First-principles data

pristine Mo(110), reaction [C4H7O]* + Hf(NMe2)4 → NMe2* + [C4H7O]Hf(NMe2)3* (Hf(NMe2)4 = tetrakis(dimethylamido)hafnium) at a full inhibitor layer of butanal (bound by butanal → C4H7O* + ½ H2; 5.9 per nm²), less one molecule per cell,, 10 Pa gas pressure, 1.54 nm² cell
functional: transition-state theory on r²SCAN+rVV10
remark: not checked against measurements; from a constrained structure, not a true saddle; the final products' energy is unknown; with estimated vibrations
log10 of the net turnover frequency in s⁻¹ at 150 °C, neglecting competing reactions: -42.8
log10 of the net turnover frequency in s⁻¹ at 250 °C, neglecting competing reactions: -35.8
log10 of the net turnover frequency in s⁻¹ at 350 °C, neglecting competing reactions: -31.0

amorphous SiO₂ with 4.1 OH/nm², reaction O-[C3H9Si]* + HfCl4 → O-HfCl3* + [C3H9Si]Cl at a full inhibitor layer of (dimethylamino)trimethylsilane (bound by SiMe3(NMe2) + H* → SiC3H9* + C2H7N; 2.8 per nm²), less one molecule per cell,, 10 Pa gas pressure, 1.45 nm² cell
functional: transition-state theory on HSE06-D3(BJ)//r²SCAN+rVV10
remark: not checked against measurements; one patch of a glass that a learned potential made; the slab has a lower form; with estimated vibrations
log10 of the net turnover frequency in s⁻¹ at 150 °C, neglecting competing reactions: -8.9
log10 of the net turnover frequency in s⁻¹ at 250 °C, neglecting competing reactions: -7.3
log10 of the net turnover frequency in s⁻¹ at 350 °C, neglecting competing reactions: -6.2

a-Si₃N₄ with 4.3 NH₂/nm² and 4.3 NH/nm², reaction [C2H3O2]* + Mo(PhEt)2 → [C2H3O2]Mo(PhEt)* + PhEt (Mo(PhEt)2 = bis(ethylbenzene)molybdenum) at a full inhibitor layer of acetic acid (bound by AcOH + NH2* → C2H3O2* + NH3; 4.3 per nm²), less one molecule per cell,, 10 Pa gas pressure, 1.16 nm² cell
functional: transition-state theory on ωB97M-V//r²SCAN+rVV10
remark: not checked against measurements; from a constrained structure, not a true saddle; its edge-sharing tetrahedra may be unusually reactive; one patch of a glass that a learned potential made; the constraint may raise the top; the slab has a lower form; with estimated vibrations
log10 of the net turnover frequency in s⁻¹ at 150 °C, neglecting competing reactions: -15.9
log10 of the net turnover frequency in s⁻¹ at 250 °C, neglecting competing reactions: -13.3
log10 of the net turnover frequency in s⁻¹ at 350 °C, neglecting competing reactions: -11.6

pristine W(110), reaction MoOF4 → MoF4* + O* at a full inhibitor layer of butanethiol (bound by BuSH → C4H9* + S* + ½ H2; 2.7 per nm²), 10 Pa gas pressure, 1.48 nm² cell
functional: transition-state theory on optB88-vdW//r²SCAN+rVV10
remark: not checked against measurements; an unconfirmed saddle; the inhibitors move aside, over an unknown barrier; the product can fall back, so it assumes a further step that takes 1 s; with estimated vibrations
log10 of the net turnover frequency in s⁻¹ at 250 °C, neglecting competing reactions: -2.9
log10 of the net turnover frequency in s⁻¹ at 400 °C, neglecting competing reactions: -2.1
log10 of the net turnover frequency in s⁻¹ at 550 °C, neglecting competing reactions: -1.6

amorphous TiO₂ with 4.1 OH/nm², reaction O-H* + Hf(MeCp)2Me(OMe) → O-Hf(MeCp)2(OMe)* + CH4 (Hf(MeCp)2Me(OMe) = methoxo(methyl)bis(methylcyclopentadienyl)hafnium), 10 Pa gas pressure, 1.46 nm² cell
functional: transition-state theory on optB88-vdW//r²SCAN+rVV10
remark: r2SCAN+rVV10 missed its lab check on sticking probabilities; one patch of a glass that a learned potential made
log10 of the net turnover frequency in s⁻¹ at 150 °C, neglecting competing reactions: 4.1
log10 of the net turnover frequency in s⁻¹ at 250 °C, neglecting competing reactions: 4.1
log10 of the net turnover frequency in s⁻¹ at 350 °C, neglecting competing reactions: 4.0
log10 of the net turnover frequency in s⁻¹ at 450 °C, neglecting competing reactions: 3.3

amorphous Al₂O₃ with 7.2 OH/nm², reaction [C6H5N]H* + Hf(NMe2)4 → [C6H5N]Hf(NMe2)3* + HNMe2 (Hf(NMe2)4 = tetrakis(dimethylamido)hafnium) at a full inhibitor layer of aniline (bound by aniline + OH* → C6H6N* + H2O; 4.5 per nm²), 10 Pa gas pressure, 1.11 nm² cell
functional: transition-state theory on r²SCAN+rVV10
remark: not checked against measurements; from a constrained structure, not a true saddle; one patch of a glass that a learned potential made; the final products' energy is unknown; the slab has a lower form; with estimated vibrations
log10 of the net turnover frequency in s⁻¹ at 150 °C, neglecting competing reactions: -57.4
log10 of the net turnover frequency in s⁻¹ at 250 °C, neglecting competing reactions: -47.5
log10 of the net turnover frequency in s⁻¹ at 350 °C, neglecting competing reactions: -40.7

pristine Ru(0001), reaction [S]* + HfCp(NMe2)3 → NMe2* + [S]Hf(C5H5)(NMe2)2* (HfCp(NMe2)3 = (cyclopentadienyl)tris(dimethylamido)hafnium) at a full inhibitor layer of benzenethiol (bound by PhSH → C6H5* + S* + ½ H2; 1.9 per nm²), 10 Pa gas pressure, 1.57 nm² cell
functional: transition-state theory on r²SCAN+rVV10
remark: not checked against measurements; from a constrained structure, not a true saddle; the product can fall back, so it assumes a further step that takes 1 s; with estimated vibrations
log10 of the net turnover frequency in s⁻¹ at 150 °C, neglecting competing reactions: -18.0
log10 of the net turnover frequency in s⁻¹ at 250 °C, neglecting competing reactions: -18.3
log10 of the net turnover frequency in s⁻¹ at 350 °C, neglecting competing reactions: -18.6

clean (100) surface of TiN, reaction MoCl5 → MoCl4* + Cl* at a full inhibitor layer of thiophene (bound by thiophene → C4H3S* + ½ H2; 3.9 per nm²), 10 Pa gas pressure, 1.78 nm² cell
functional: transition-state theory on r²SCAN+rVV10
remark: not checked against measurements; no saddle was found; the product can fall back, so it assumes a further step that takes 1 s; the products lie above the transition state; with estimated vibrations
log10 of the net turnover frequency in s⁻¹ at 250 °C, neglecting competing reactions: -9.6
log10 of the net turnover frequency in s⁻¹ at 400 °C, neglecting competing reactions: -7.4
log10 of the net turnover frequency in s⁻¹ at 550 °C, neglecting competing reactions: -6.1

amorphous HfO₂ with 6.7 OH/nm², reaction O-H* + MoO2Cl2 → O-MoO2Cl* + HCl at a full inhibitor layer of butanethiol (bound by BuSH + OH* → C4H9S* + H2O; 3.3 per nm²), less one molecule per cell,, 10 Pa gas pressure, 1.19 nm² cell
functional: transition-state theory on r²SCAN+rVV10
remark: not checked against measurements; one patch of a glass that a learned potential made; with estimated vibrations
log10 of the net turnover frequency in s⁻¹ at 250 °C, neglecting competing reactions: 4.2
log10 of the net turnover frequency in s⁻¹ at 400 °C, neglecting competing reactions: 3.7
log10 of the net turnover frequency in s⁻¹ at 550 °C, neglecting competing reactions: 2.9

amorphous Ta₂O₅ with 4.7 OH/nm², reaction [C5H7O2]* + Hf(NMe2)4 → NMe2* + [C5H7O2]Hf(NMe2)3* (Hf(NMe2)4 = tetrakis(dimethylamido)hafnium) at a full inhibitor layer of acetylacetone (enol) (bound by Hacac + OH* → C5H7O2* + H2O; 3.1 per nm²), 10 Pa gas pressure, 1.27 nm² cell
functional: transition-state theory on r²SCAN+rVV10
remark: not checked against measurements; a product has no bond to the surface, and might desorb; an unconfirmed saddle; one patch of a glass that a learned potential made; other bonds change too; the slab has a lower form; with estimated vibrations
log10 of the net turnover frequency in s⁻¹ at 150 °C, neglecting competing reactions: -18.8
log10 of the net turnover frequency in s⁻¹ at 250 °C, neglecting competing reactions: -16.5
log10 of the net turnover frequency in s⁻¹ at 350 °C, neglecting competing reactions: -15.0

pristine Cu(111), reaction MoO2Cl2 → MoO2Cl* + Cl* at a full inhibitor layer of acetic acid (bound by AcOH → C2H3O2* + ½ H2; 6.7 per nm²), 10 Pa gas pressure, 1.48 nm² cell
functional: transition-state theory on rev-vdW-DF2//r²SCAN+rVV10
remark: not checked against measurements; from a constrained structure, not a true saddle; the inhibitors move aside, over an unknown barrier; the product can fall back, so it assumes a further step that takes 1 s; the top may be a constrained point on the way into the layer; with estimated vibrations
log10 of the net turnover frequency in s⁻¹ at 250 °C, neglecting competing reactions: -7.9
log10 of the net turnover frequency in s⁻¹ at 400 °C, neglecting competing reactions: -9.0
log10 of the net turnover frequency in s⁻¹ at 550 °C, neglecting competing reactions: -9.6